First-principles data

- free-standing Hf0.5Zr0.5O2 slab (parent phase: polar orthorhombic Pca21, orientation: (100), cation layers: 6), polarization along c, layer-ordered Hf/Zr, 1×2 surface cell, clean faces, 1 Mg on Hf sites and 1 O vacancy per 51 Å², dopants in the surface cation layer on the side whose vacuum level was lower in the undoped film: r2SCAN+rVV10 (remark: this method missed its lab check; the doped film is only metastable with the dopants in the middle; includes a rearrangement of a face with the dopants in the middle) E_seg (vs. film center, < 0 favorable) -1.370 eV per Mg